First-principles data

K2MnCr2S6 (C2/m, monoclinic) was studied in r2SCAN+SOC, where its m_orb(Cr) for M ∥ b equals -0.016 μB and its orbital moment of Cr for a-axis magnetisation equals -0.016 μB.
Within r2SCAN+SOC, BaNiCrS3 (Cmcm, orthorhombic) is found to have a m_orb(Cr) for M ∥ b of -0.025 μB and a mL(Cr) with spins along the c direction of -0.019 μB.
Ni4IrPt3 (C2/m, monoclinic) was studied in r2SCAN+SOC, where its mL(Ir) with the spin axis along [1 0 0.53] equals 0.114 μB and its m_orb(Ir) for M ∥ b equals 0.159 μB.
Within r2SCAN+SOC, BaCuCrSe3 (Cmcm) is found to have a m_orb(Cr) for M ∥ b of 0.000 μB and an orbital moment of Cr for a-axis magnetisation of -0.004 μB.
Within r2SCAN+SOC, CrFePt2 (I-4m2, tetragonal) is found to have a mL(Fe) with spins along the c direction of 0.077 μB.
Within r2SCAN+SOC, Cs3Rh2O4 (Cmcm, orthorhombic) is found to have a m_orb(Rh) for M ∥ b of 0.029 μB and an orbital moment of Rh for a-axis magnetisation of 0.100 μB.
Within r2SCAN+SOC, Mn2Fe4Ge2C (Fmmm, orthorhombic) is found to have an orbital moment of Mn for a-axis magnetisation of 0.021 μB, an orbital moment of C for a-axis magnetisation of -0.006 μB and a m_orb(Mn) for M ∥ b of 0.012 μB.
Within r2SCAN+SOC, FeOF (iron oxyfluoride) (P2_1/c, monoclinic) is found to have a mL(Fe) with the spin axis along [1 0 0.30] of 0.017 μB and a m_orb(Fe) for M ∥ b of 0.016 μB.
Mn5Ga2Si (I4/mmm) was studied in r2SCAN+SOC, where its mL(Ga) with spins along the c direction equals -0.001 μB and its orbital moment of Ga for a-axis magnetisation equals -0.002 μB.
Within r2SCAN+SOC, TaCoNiRh (Pmmm, orthorhombic) is found to have a mL(Ta) with spins along the c direction of -0.010 μB, a mL(Ni) with spins along the c direction of 0.011 μB and an orbital moment of Ta for a-axis magnetisation of -0.008 μB.
ScMnC2 (P63/mmc) was studied in r2SCAN+SOC, where its mL(Mn) with spins along the c direction equals 0.000 μB and its orbital moment of Mn for a-axis magnetisation equals 0.004 μB.
CrRuAs (Pnma, orthorhombic) was studied in r2SCAN+SOC, where its m_orb(Cr) for M ∥ b equals 0.004 μB and its orbital moment of Cr for a-axis magnetisation equals 0.010 μB.
Ca2MnAs2 (Ibam, orthorhombic) was studied in r2SCAN+SOC, where its mL(Mn) with the spin axis along [−0.17 1 0] equals 0.018 μB and its mL(Mn) with the spin axis along [1 0.05 0] equals 0.017 μB.
Within r2SCAN+SOC, Co5Ni (Cm, monoclinic) is found to have a mL(Ni) with the spin axis along [1 0 −0.22] of 0.046 μB and a m_orb(Ni) for M ∥ [104] of 0.047 μB.
Within r2SCAN+SOC, InCrF4 (C2/m, monoclinic) is found to have a mL(Cr) with the spin axis along [1 0 0.05] of -0.026 μB.
Within r2SCAN+SOC, LiGdRhSb (F-43m) is found to have a m_orb(Gd) for M ∥ [1 −1 1] of 0.002 μB and a m_orb(Gd) for M ∥ [110] of 0.001 μB.
Within r2SCAN+SOC, RhPd2Cu (P4/mmm, tetragonal) is found to have a mL(Rh) with spins along the c direction of 0.103 μB, a mL(Pd) with spins along the c direction of 0.037 μB, a mL(Cu) with spins along the c direction of 0.002 μB, a m_orb(Rh) for M ∥ [110] of 0.101 μB, a m_orb(Pd) for M ∥ [110] of 0.033 μB and a m_orb(Cu) for M ∥ [110] of 0.002 μB.
Within r2SCAN+SOC, MnZrTe4 (P2/m, monoclinic) is found to have a mL(Mn) with the spin axis along [1 0 0.56] of 0.069 μB, a mL(Zr) with the spin axis along [1 0 0.56] of 0.006 μB and a m_orb(Zr) for M ∥ b of 0.010 μB.
Within r2SCAN+SOC, GdOAt (P4/nmm) is found to have a mL(Gd) with spins along the c direction of 0.022 μB, a mL(At) with spins along the c direction of 0.006 μB, a m_orb(Gd) for M ∥ [110] of 0.020 μB and a m_orb(At) for M ∥ [110] of 0.005 μB.
La2CoSi (Amm2, orthorhombic) was studied in r2SCAN+SOC, where its mL(Co) with the spin axis along [0 0.91 1] equals 0.092 μB and its mL(Co) with the spin axis along [0 1 −0.16] equals 0.086 μB.
Cr2NiRh (P4/mmm, tetragonal) was studied in r2SCAN+SOC, where its mL(Cr) with spins along the c direction equals -0.009 μB and its orbital moment of Cr for a-axis magnetisation equals 0.000 μB.
Within r2SCAN+SOC, Fe2Al (Pnma) is found to have a mL(Al) with spins along the c direction of -0.001 μB and an orbital moment of Al for a-axis magnetisation of -0.002 μB.
Within r2SCAN+SOC, Hf6Co5Ir (Immm, orthorhombic) is found to have a mL(Ir) with spins along the c direction of 0.040 μB and an orbital moment of Ir for a-axis magnetisation of 0.038 μB.
NaV(SO4)2 (C2/m, monoclinic) was studied in r2SCAN+SOC, where its mL(V) with the spin axis along [0.31 −0.08 1] equals -0.037 μB and its mL(V) with the spin axis along [−0.01 1 0.05] equals -0.036 μB.